First-principles data

HISS predicts that Ru2Pd3Pt3 [C222] has a computed band gap of 0.0 eV.
DD-RSH-CAM predicts that PdSnSe3 [C2/m] has a computed band gap of 1.5 eV.
DFT (r2SCAN) predicts that PbMgS2 [R-3m] (at 1.5 GPa) has a computed band gap of 1.0 eV.
r2SCAN+rVV10 predicts that SrAg3Al2 [P6/mmm] (+3% uniaxial strain along [0001]) has a computed band gap of 0.0 eV.
vdW-DF2 gives Cu2CdSnTe4 [I-42m] (+1% uniaxial strain along [110]) a computed band gap of 0.0 eV.
hybrid DFT (HSE06) gives Ag2CdCl4 [C2/m] (on the lattice of K2CdCl4) a computed band gap of 3.2 eV.
DFT-PBEsol gives CsMg3ZnPAs2 [Pmm2] (-1.5% biaxial strain in the (010) plane) a computed band gap of 0.8 eV.
hybrid DFT (HSE06) gives SrAg2SnS3Se [P1] (+1.5% uniaxial strain along [010]) a computed band gap of 1.1 eV.
DD-r2SCANH predicts that Sc2O3 (scandia) [Pbca] (+3.6% biaxial strain in the (100) plane, other dimensions held) has a computed band gap of 6.5 eV. Experimentally, unstrained Sc2O3 (Ia-3) has a band gap of 5.7 eV.
GW (G0W0@r2SCAN) predicts that Cd2Zn3Se3Te2 [R3m] (at 0.5 GPa) has a computed band gap of 1.0 eV.
hybrid DFT (HSE06) predicts that V5CuC2 [Immm] (on the lattice of V5AuC2) has a computed band gap of 0.0 eV.
DFT (LDA) predicts that CoNi2Al [P4/mmm] (on the lattice of CoNi2Ga) has a computed band gap of 0.0 eV.
hybrid DFT (HSE06) gives RbKH2I4 [I4] a computed band gap of 4.7 eV.
MN12-SX gives HfZrTaSe6 [P3m1] a computed band gap of 0.0 eV.
HSE12s gives Sc4PtNi2Al [R-3m] (-1.5% biaxial strain in the (0001) plane) a computed band gap of 0.0 eV.
DFT (LDA) gives Ca2Zr2N5 [P4/mmm] a computed band gap of 0.0 eV.
AM05 gives MnRh2In [P4/mmm] (+1% biaxial strain in the (001) plane) a computed band gap of 0.0 eV.
HSE06+D3 gives C5H5F3Zr [P21/m] (at 1.5 GPa) a computed band gap of 5.6 eV.
HSE12 predicts that Sn2Cd3S3Se2 [Imm2] has a computed band gap of 1.4 eV.
mBEEF gives Ag3SnTe4 [Pmn21] a computed band gap of 0.0 eV.
hybrid DFT (HSE06) gives MnPdO4 [P21/c] a computed band gap of 1.5 eV.
SCAN+rVV10 gives Sc5AgS8 [F-43m] (+1% biaxial strain in the (111) plane, other dimensions held) a computed band gap of 1.8 eV.
rVV10 predicts that Sc2Re2BC2 [P1] has a computed band gap of 0.0 eV.
DSH predicts that RbLiCuAs [P21/m] (+3% biaxial strain in the (001) plane, other dimensions held) has a computed band gap of 1.7 eV.